First-principles data

Task: estimate the HSE06 on r²SCAN+rVV10 geometries result for TiO<sub>2</sub>:B (α-PbO<sub>2</sub> structure, 2 B_Ti and 1 V_O in the 8-f.u. cell) (lowest in energy of the arrangements tried, cell shape and volume relaxed) (remark: the same calculation in r2SCAN+rVV10 missed its lab check; the rutile cell is probably only metastable; the α-PbO2-type cell is probably only metastable; the α-PbO2-type cell is partly reconstructed; these methods wrongly put other TiO2 phases below rutile; the α-PbO2-type cell's phonons weren't tested).
Answer: E − E<sub>rutile</sub> -39.7 meV per formula unit

Q: What does HSE06 on r²SCAN+rVV10 geometries give for brookite-type TiO<sub>2</sub> with 2 Sc on the Ti sublattice and 1 vacancy on the O sublattice per 8 formula units (lowest in energy of the arrangements tried, cell shape and volume relaxed) (remark: the same calculation in r2SCAN+rVV10 missed its lab check; these methods wrongly put other TiO2 phases below rutile; the brookite cell's phonons weren't tested)?
A: The E − E<sub>rutile</sub> is -65.1 meV per formula unit.

Task: estimate the LDA result for Ti-site co-substituted α-PbO<sub>2</sub>-type TiO<sub>2</sub> (1 Sc + 1 Ta, 16-f.u. cell) (lowest in energy of the arrangements tried, cell shape and volume relaxed) (remark: the same calculation in r2SCAN+rVV10 missed its lab check; these methods wrongly put other TiO2 phases below rutile; the α-PbO2-type cell's phonons weren't tested).
Answer: E − E<sub>rutile</sub> -32.0 meV per formula unit

Q: What does HSE06 on r²SCAN+rVV10 geometries give for Te-doped anatase TiO<sub>2</sub> (1 Te replacing Ti per 16 f.u.) (vanishing stress tensor) (remark: the same calculation in r2SCAN+rVV10 missed its lab check; these methods wrongly put other TiO2 phases below rutile)?
A: The E − E<sub>rutile</sub> is -66.0 meV per formula unit.

Q: What does LDA give for α-PbO2-type TiO2 with 1 Ca for Ti and 1 O vacancy in 8 formula units (lowest arrangement found, stress-free) (remark: the same calculation in r2SCAN+rVV10 missed its lab check; the α-PbO2-type cell is partly reconstructed; these methods wrongly put other TiO2 phases below rutile; the α-PbO2-type cell's phonons weren't tested)?
A: The E − E<sub>rutile</sub> is -90.9 meV per formula unit.

Task: estimate the HSE06 on r²SCAN+rVV10 geometries result for baddeleyite-type TiO2 with 3 Zr for Ti in 8 formula units (disorder modeled by one quasirandom supercell at zero stress) (remark: not checked against measurements; these methods wrongly put other TiO2 phases below rutile; the baddeleyite-type cell's phonons weren't tested).
Answer: E − E<sub>rutile</sub> 26.7 meV per formula unit

Task: estimate the PBEsol result for α-PbO2-type TiO2 with 1 Ga for Ti and 1 Ta for Ti in 16 formula units (lowest arrangement found, stress-free) (remark: the same calculation in r2SCAN+rVV10 missed its lab check; these methods wrongly put other TiO2 phases below rutile; the α-PbO2-type cell's phonons weren't tested).
Answer: E − E<sub>rutile</sub> -20.8 meV per formula unit

Task: estimate the PBEsol result for α-PbO<sub>2</sub>-like TiO<sub>2</sub> with Hf occupying 3 of the Ti sites in 8 formula units (disorder modeled by one quasirandom supercell at zero stress) (remark: the same calculation in r2SCAN+rVV10 missed its lab check; these methods wrongly put other TiO2 phases below rutile; the α-PbO2-type cell's phonons weren't tested).
Answer: E − E<sub>rutile</sub> -30.4 meV per formula unit